Computed values

hybrid DFT (HSE06) gives La2BaTl2O7 [P42/mnm] a calculated minimum direct energy gap of 1.48 eV and a calculated E_gap with SO coupling of 1.45 eV.
hybrid DFT (HSE06) predicts that SnHfN2 [R3m] has a calculated band gap of 1.24 eV.
DFT (PBEsol) predicts that Pt2IrZr [P4/mmm] has an average volume per atom of 15.7 Å³ per atom.
r2SCAN+rVV10 predicts that MoB4(10-11) surface [R-3m] has a work function of 5.66 eV.